Computed values

Within r2SCAN, self-trapped holes (a peroxide at charge +2) in amorphous In-Zn oxide (In:Zn = 1:2) (on atoms within a few Å of an O site at the top of the valence band, originally bonded to Zn at 1.99 Å, In at 2.12 Å, In at 2.41 Å, Zn at 2.49 Å, Fermi level at the conduction band minimum, against the perfect film) (remark: a learned potential made the glass; not checked against measurements, and a related check on crystals missed; one site in one model; the holes would rather be in the valence band) is found to have a formation energy (charge +2) of 2.19 eV. Within optB88-vdW//rev-vdW-DF2, Ir(cyclo[CH2CHCHCHCHCH])(EtCp) adsorbed on Ir(111) (remark: the same calculation in rev-vdW-DF2 missed its lab check) is found to have a formation energy (against Ir(s), CH4(g) and H2(g)) of 10.76 eV. Within r²SCAN+rVV10//rev-vdW-DF2, Ni(CH3CH(CH3)NCHCNCH(CH3)CH3)* on Si-terminated NiSi2(111) (remark: the same calculation in rev-vdW-DF2 missed its lab check) is found to have a formation energy (against Ni(s), CH4(g), NH3(g) and H2(g)) of 7.36 eV. Within DD-PBE0, N_O in a-InGaZnO4 (cooling rate 3 K/ps) (O site originally coordinated by Zn (1.97 Å) and three In (2.10, 2.27, 2.45 Å), E_F at the CBM, referenced to ½N2 and ½O2) (remark: a learned potential made the glass; not checked against measurements, and a related check on crystals missed; one site in one model) is found to have a formation energy (charge +1) of 5.96 eV and a formation energy (charge -1) of 3.50 eV.